First-principles data

Calculations on the aqueous cleavage of the Ge-Si bond of Ge(OH)F2-SiH3 (a cluster model of SiGe) by HF2⁻ (3 further explicit waters, etchant at 1 mol/L, associative path) with ωB97M-V/C-PCM//B3LYP-D4 (remark: this method missed its lab check; in ωB97M-V/SMD it lies below a neighboring minimum, so is no barrier from that side) yield a free energy of the second transition state (Ge–F bond formation and hydrogen transfer) with respect to the isolated reactants at 25 °C of 40.6 kJ mol⁻¹.